At the rVV10 level, AgSb2Cl12 (P-1, triclinic) shows an electronic DOS in a window of about ±0.4 eV centered on the Fermi energy of 0.436 states/eV per atom, a GH of 8.24 GPa, a polycrystalline Young's modulus (Hill) of 21.47 GPa and a ν_VRH of 0.303.

According to r2SCAN meta-GGA, PuPt3 (P4/mmm, tetragonal) (remark: not the ground state) has an electronic DOS in a window of about ±0.4 eV centered on the Fermi energy of 0.976 states/eV per atom and a largest atomic spin magnetic moment of 4.521 Bohr magnetons.

At the GFN1-xTB (tight binding) level, Nb2Mo3Se10 (Cm, monoclinic) ((001) biaxial strain, ε∥ = -3.6%, ε⊥ = 0) (remark: doubtful: it relaxed to a cell whose proportions differ from the given one's by over 8%) shows an electronic DOS in a window of about ±0.4 eV centered on the Fermi energy of 0.577 states/eV per atom, a strain energy of 24.97 meV per atom and a ⟨σ∥⟩ (tension positive) of -7.021 GPa.

At the r²SCAN+rVV10 level, ZrPt3Se5Te3 (P3m1) (+1.5% shear strain between [11-20] and [1-100]) shows an electronic DOS in a window of about ±0.4 eV centered on the Fermi energy of 0.294 states/eV per atom, a strain energy of 0.771 meV per atom and a shear stress τ of 0.723 GPa.

According to HSE06+D3(BJ), VSn4Te10 (P-3m1, trigonal) has an electronic DOS in a window of about ±0.4 eV centered on the Fermi energy of 0.377 states/eV per atom, a spin polarization P close to the Fermi level of 2.40 % and a largest atomic spin magnetic moment of 2.087 Bohr magnetons.

According to DFT (PBEsol), FeCoSi (Pnma, orthorhombic) (biaxial ε∥ = +1.2%, (010) plane) has an electronic DOS in a window of about ±0.4 eV centered on the Fermi energy of 1.130 states/eV per atom, a spin polarization P close to the Fermi level of -31.16 %, a largest atomic spin magnetic moment of 1.565 Bohr magnetons, a strain energy of 3.094 meV per atom and a ⟨σ∥⟩ (tension positive) of 3.864 GPa.

According to DFT-LDA, Pu2InSi (P4/mmm, tetragonal) (remark: not the ground state) has an electronic DOS in a window of about ±0.4 eV centered on the Fermi energy of 2.295 states/eV per atom, a highest phonon frequency at q = 0 for the cell used in the calculation of 220.8 cm-1 and a largest atomic spin magnetic moment of 4.950 Bohr magnetons.

At the DFT-LDA level, Ag4Cu5Al3 (P3m1, trigonal) shows an electronic DOS in a window of about ±0.4 eV centered on the Fermi energy of 0.264 states/eV per atom.

At the r²SCAN+D3(BJ) level, Ba2SrAu3In9 (Fmm2, orthorhombic) shows an electronic DOS in a window of about ±0.4 eV centered on the Fermi energy of 0.394 states/eV per atom.

According to DFT (PBEsol), Ca3Sc2HfO9 (P-3m1, trigonal) has an electronic DOS in a window of about ±0.4 eV centered on the Fermi energy of 0.718 states/eV per atom.

According to BEEF-vdW, Pd2Pt13 (P-1, triclinic) has an electronic DOS in a window of about ±0.4 eV centered on the Fermi energy of 1.567 states/eV per atom.

At the HSE06 hybrid DFT level, Sn2WMoSe8 (P3m1, trigonal) (under +4.5% shear between [0001] and [1-100]) shows an electronic DOS in a window of about ±0.4 eV centered on the Fermi energy of 0.151 states/eV per atom.

At the HSE06 hybrid DFT level, Ba4Cu2Au (P-1, triclinic) (ordered variant in C2/m) shows an electronic DOS in a window of about ±0.4 eV centered on the Fermi energy of 0.650 states/eV per atom.

According to OFR2, Ta2Co5NiAl4 (I4/mmm, tetragonal) has an electronic DOS in a window of about ±0.4 eV centered on the Fermi energy of 0.578 states/eV per atom.

At the DFT (PBEsol) level, NbWMo2Si2Ge6 (Imm2, orthorhombic) shows an electronic DOS in a window of about ±0.4 eV centered on the Fermi energy of 0.298 states/eV per atom.

At the DFT (PBEsol) level, SrAuIn (Pnma, orthorhombic) (biaxial ε∥ = +0.75%, (001) plane) shows an electronic DOS in a window of about ±0.4 eV centered on the Fermi energy of 0.505 states/eV per atom, a strain energy of 0.507 meV per atom and a ⟨σ∥⟩ (tension positive) of 0.416 GPa.

At the DFT (PBEsol) level, Ni5In2 (Cccm, orthorhombic) ((001) biaxial strain, ε∥ = +3%, ε⊥ = 0) shows an electronic DOS in a window of about ±0.4 eV centered on the Fermi energy of 1.133 states/eV per atom, a strain energy of 25.27 meV per atom and a ⟨σ∥⟩ (tension positive) of 9.335 GPa.

According to DFT (PBEsol), Hf6ZnAl5 (Cmmm) has an electronic DOS in a window of about ±0.4 eV centered on the Fermi energy of 0.738 states/eV per atom.

According to DFT (PBEsol), PbCoS2 (P4/nmm, tetragonal) (FM ordering) has an electronic DOS in a window of about ±0.4 eV centered on the Fermi energy of 0.594 states/eV per atom and a spin polarization P close to the Fermi level of -3.21 %.

According to SCAN+rVV10, Cr6SnSi (R-3, rhombohedral) has an electronic DOS in a window of about ±0.4 eV centered on the Fermi energy of 0.811 states/eV per atom.

At the r2SCAN meta-GGA level, Hf3Zr2VN6 (P3m1, trigonal) (biaxial ε∥ = +1%, (0001) plane) shows an electronic DOS in a window of about ±0.4 eV centered on the Fermi energy of 0.416 states/eV per atom, a strain energy of 4.334 meV per atom and a ⟨σ∥⟩ (tension positive) of 5.748 GPa.

According to AM05, Cu3AgAl3 (P1) (P1 order with 42% unlike pairs) has an electronic DOS in a window of about ±0.4 eV centered on the Fermi energy of 0.288 states/eV per atom.

According to DFT (PBEsol), Sr3NiAs2O9 (P-3m1, trigonal) (using the Sr3NiSb2O9 cell parameters) has an electronic DOS in a window of about ±0.4 eV centered on the Fermi energy of 0.421 states/eV per atom, a spin polarization P close to the Fermi level of -52.95 % and a largest atomic spin magnetic moment of 1.580 Bohr magnetons.

According to DFT-LDA, GeH2 (Pnma, orthorhombic) has an electronic DOS in a window of about ±0.4 eV centered on the Fermi energy of 0.064 states/eV per atom.